{"formula": "gaseous O2CH", "case": "name: the neutral radical of the formato ligand", "xc": "ωB97X-D3(BJ)", "shortest C–O bond distance [Å]": 1.193, "max. C-O bond distance [Å]": 1.280, "C–H separation [Å]": 1.143}